DFT results

r²SCAN run on Mo4FeS8 (molybdenum iron sulfide) (F-43m) finished: theoretical band gap = 0.00 eV
HSE03 run on GeO6Si2 (C2) finished: theoretical band gap = 6.39 eV
GGA-PBEsol run on B2ClLaO4 (P-1) finished: theoretical band gap = 4.64 eV
HSE06@PBE run on Nb2O5 (niobium pentoxide) (Pmmn) finished: theoretical band gap = 4.39 eV; vs experimental value: Nb2O5 (amorphous): band gap 3.4 eV
HSE06@PBE run on Au2O3 (gold(III) oxide) (Fdd2), +2.4% uniaxial strain along [001] finished: theoretical band gap = 2.55 eV
mBJ run on Ag2TaNbO6 (silver tantalum niobium oxide) (R3), +2% biaxial strain in the (0001) plane finished: theoretical band gap = 2.33 eV
PBE+D3 run on O8Si3Sn (Imm2) finished: theoretical band gap = 2.86 eV
PBE+D3(BJ) run on Al4S2SeTe (P3m1), +0.5% biaxial strain in the (0001) plane finished: theoretical band gap = 0.54 eV
GGA-PBEsol run on ScMn6Sn3Si3 (scandium manganese tin silicide) (P-6m2), +1.2% biaxial strain in the (0001) plane finished: theoretical band gap = 0.00 eV
WC run on Hf3Ni2Si3 (hafnium nickel silicide) (Cmcm) finished: theoretical band gap = 0.00 eV
GGA-PBE run on ClGaTe, 2D form finished: theoretical band gap = 2.26 eV
PBEsol0 run on B2NP (Cmm2), at 2 GPa finished: theoretical band gap = 1.57 eV
DFT-LDA run on InScO3 (indium scandium oxide) (C2/m) finished: theoretical band gap = 2.88 eV
HSE06@PBE run on Ga2In2SSe3 (P3m1) finished: theoretical band gap = 1.19 eV
HSE06@PBE run on K2PbSnO3 (C2), -1% biaxial strain in the (001) plane (remark: doubtful: the step to a band edge, which was taken from another method's bands, may not hold here) finished: theoretical band gap = 1.89 eV
r2SCAN+D3(BJ) run on In4TeSe2S (P3m1) finished: theoretical band gap = 0.62 eV